Formula & Case & Functional & Remark & Result \\
\hline
amorphous In-Ga-Zn oxide (In:Ga:Zn = 1:3:2) & O atom (bonded to 1 In and 2 Ga; 2.35 Å from the defect) at interstitial H (charge +1; as a hydroxyl; nearest metals Zn at 2.4 Å, In at 2.4 Å, Zn at 2.5 Å, Zn at 2.7 Å and Zn at 2.7 Å) & r2SCAN & such values missed their lab check; a learned potential made the glass & ¹⁷O quadrupole coupling C_Q (eQV_zz/h) 5.33 MHz; quadrupolar asymmetry parameter η$_Q$ 0.29 \\
Ga-Zn-O in the amorphous phase (Ga:Zn at. ratio 2:1) & O atom (bonded to 2 Ga and 1 Zn; 3.08 Å from the defect) at interstitial H (charge -1; as H on metal; nearest metals Ga at 1.7 Å, Ga at 1.8 Å, Ga at 3.2 Å, Ga at 3.3 Å and Ga at 3.6 Å) & LAK on r2SCAN geometries & such values missed their lab check; a learned potential made the glass; usually not the lowest form at this charge; includes a lasting rearrangement of the glass & ¹⁷O quadrupole coupling C_Q (eQV_zz/h) -4.74 MHz \\
amorphous InGaZnO$_4$ with a low mass density of 5.53 g cm⁻³ & O atom (bonded to 1 In, 1 Ga and 1 Zn; 2.91 Å from the defect) at an O vacancy (charge 0; the missing O was bonded to 2 Ga and 2 Zn; nearest metals Ga at 1.2 Å, Zn at 1.8 Å, Zn at 1.9 Å, Ga at 2.6 Å and Ga at 2.9 Å) & HSE06 on r2SCAN geometries & such values missed their lab check; a learned potential made the glass & ¹⁷O quadrupole coupling C_Q (eQV_zz/h) 4.50 MHz \\
amorphous indium gallium zinc oxide with an atomic ratio of In:Ga:Zn = 1:1:2 & O atom (bonded to 2 Ga and 1 Zn; 2.97 Å from the defect) at an O vacancy holding one H (charge +1; as H on metal; the missing O was bonded to 2 Ga and 1 Zn; nearest metals Ga at 1.7 Å, Ga at 1.9 Å, Zn at 2.0 Å, In at 3.2 Å and Zn at 3.4 Å) & LAK on r2SCAN geometries & such values missed their lab check; a learned potential made the glass & ¹⁷O quadrupole coupling C_Q (eQV_zz/h) 4.42 MHz \\
amorphous In-Ga-Zn oxide (In:Ga:Zn = 2:1:2) & O atom (bonded to 2 In and 2 Zn at 1.96 to 2.16 Å), defect-free, quenched sample 3 & r2SCAN with semicore states & such values missed their lab check; a learned potential made the glass; the sign means little, as η is near 1 & ¹⁷O quadrupole coupling C_Q (eQV_zz/h) -2.74 MHz \\
amorphous indium gallium zinc oxide with an atomic ratio of In:Ga:Zn = 2:1:1 & O atom (bonded to 1 In, 2 Ga and 1 Zn; 3.52 Å from the defect) at interstitial H (charge +1; as a hydroxyl; nearest metals Zn at 2.5 Å, Ga at 2.5 Å, In at 2.6 Å, Ga at 2.7 Å and In at 2.8 Å) & HSE06 on r2SCAN geometries & such values missed their lab check; a learned potential made the glass & ¹⁷O quadrupole coupling C_Q (eQV_zz/h) -3.85 MHz \\
amorphous indium gallium zinc oxide with an atomic ratio of In:Ga:Zn = 1:2:1 & O atom (bonded to 1 In and 2 Ga; 2.70 Å from the defect) at an O vacancy holding one H (charge -1; as H on metal; the missing O was bonded to 3 In and 1 Ga; nearest metals Ga at 2.3 Å, In at 2.3 Å, In at 2.4 Å, In at 2.5 Å and Zn at 3.1 Å) & LAK on r2SCAN geometries & such values missed their lab check; a learned potential made the glass; it may ionize in a larger cell; metals trap two of the electrons, and in HSE06 such forms are almost never as stable as charge +1; includes a lasting rearrangement of the glass & ¹⁷O quadrupole coupling C_Q (eQV_zz/h) 5.45 MHz \\
amorphous indium gallium zinc oxide with an atomic ratio of In:Ga:Zn = 1:3:6 & O atom (neighbours Ga at 1.88 Å (which has 4 O), Zn at 2.03 Å (4 O), Zn at 2.04 Å (4 O), Zn at 2.08 Å (3 O); 2.91 Å from the defect) at interstitial H (charge -1; as H on metal; nearest metals Zn at 1.7 Å, Zn at 1.7 Å, Zn at 2.9 Å, Ga at 3.0 Å and Zn at 3.3 Å) & r2SCAN & such values missed their lab check; a learned potential made the glass; usually not the lowest form at this charge; includes a lasting rearrangement of the glass & ¹⁷O quadrupole coupling C_Q (eQV_zz/h) -2.24 MHz; quadrupolar asymmetry parameter η$_Q$ 0.62 \\
amorphous In-Zn oxide (In:Zn = 1:1) & O atom (bonded to 4 Zn; 2.98 Å from the defect) at an O vacancy (charge +2; the missing O was bonded to 2 In and 2 Zn; nearest metals Zn at 2.3 Å, In at 2.5 Å, In at 2.7 Å, Zn at 3.1 Å and Zn at 3.2 Å) & HSE06 on r2SCAN geometries & such values missed their lab check; a learned potential made the glass & ¹⁷O quadrupole coupling C_Q (eQV_zz/h) -1.94 MHz \\
amorphous In-Ga-Zn oxide (In:Ga:Zn = 3:1:2) & O atom (bonded to 3 In and 1 Zn at 2.02 to 2.28 Å), defect-free, quenched sample 6 & r2SCAN & such values missed their lab check; a learned potential made the glass & ¹⁷O quadrupole coupling C_Q (eQV_zz/h) -1.97 MHz; quadrupolar asymmetry parameter η$_Q$ 0.66 \\
amorphous indium gallium zinc oxide with an atomic ratio of In:Ga:Zn = 1:1:4 & O atom (bonded to 2 Ga and 1 Zn; 2.61 Å from the defect) at interstitial H (charge -1; as H on metal; nearest metals Ga at 1.6 Å, Zn at 2.6 Å, Zn at 2.9 Å, Zn at 3.0 Å and Zn at 3.0 Å) & r2SCAN & such values missed their lab check; a learned potential made the glass; usually not the lowest form at this charge & ¹⁷O quadrupole coupling C_Q (eQV_zz/h) 6.02 MHz; quadrupolar asymmetry parameter η$_Q$ 0.29 \\
amorphous In-Ga-Zn oxide (In:Ga:Zn = 4:2:3) & O atom (bonded to 2 In and 1 Ga; 2.89 Å from the defect) at interstitial H (charge +1; as a hydroxyl; nearest metals Zn at 2.4 Å, In at 2.5 Å, Zn at 2.5 Å, In at 2.6 Å and In at 2.6 Å) & r2SCAN & such values missed their lab check; a learned potential made the glass & ¹⁷O quadrupole coupling C_Q (eQV_zz/h) 5.01 MHz; quadrupolar asymmetry parameter η$_Q$ 0.13 \\